DFT results

SnSiO4 (space group I41md)
functional: DFT-PBEsol
c$_{33}$: 569.9 GPa
ν$_{VRH}$: 0.307
longitudinal sound speed in the polycrystalline material: 7.685 km/s
v$_t$ (polycrystal): 4.055 km/s
Debye temperature (elastic): 625.6 K

Li$_4$CuF$_5$ (space group I4/mmm, tetragonal)
functional: DFT-PBEsol
c$_{33}$: 59.68 GPa
c$_{44}$: 20.56 GPa

SiGe (space group P-6m2, hexagonal)
functional: DFT-PBE
c$_{33}$: 177.3 GPa
c$_{44}$: 43.33 GPa
ν$_{VRH}$: 0.203
estimated Vickers hardness (empirical correlation): 8.280 GPa
longitudinal sound speed in the polycrystalline material: 6.215 km/s
v$_t$ (polycrystal): 3.793 km/s

BaPd5 (space group P6/mmm), on the lattice of CaPd5
functional: DFT-PBEsol
c$_{33}$: 277.2 GPa
c$_{44}$: 65.08 GPa
ν$_{VRH}$: 0.334
longitudinal sound speed in the polycrystalline material: 4.897 km/s
v$_t$ (polycrystal): 2.446 km/s
Debye temperature (elastic): 314.8 K

MgSnSSe (space group R3m, rhombohedral)
functional: DFT (LDA)
c$_{33}$: 104.0 GPa
c$_{44}$: 45.14 GPa

wurtzite aluminum nitride (space group P6$_3$mc, hexagonal), under an applied pressure of 10 GPa
functional: LAK
c$_{33}$: 422.9 GPa
c$_{44}$: 130.3 GPa
experimental value: AlN (P63mc) at ambient pressure: C44 125 GPa; AlN (wurtzite, P63mc) at ambient pressure: C33 390 GPa (300 K)

Mg$_2$PI (space group R3m, rhombohedral)
functional: vdW-DF-cx
c$_{33}$: 35.33 GPa
c$_{44}$: 3.34 GPa
ν$_{VRH}$: 0.357

CdZnTe$_2$ (space group P-4m2, tetragonal)
functional: DFT (LDA)
c$_{33}$: 69.54 GPa
c$_{44}$: 27.53 GPa
ν$_{VRH}$: 0.326
longitudinal sound speed in the polycrystalline material: 3.584 km/s
v$_t$ (polycrystal): 1.822 km/s
Debye temperature (elastic): 196.7 K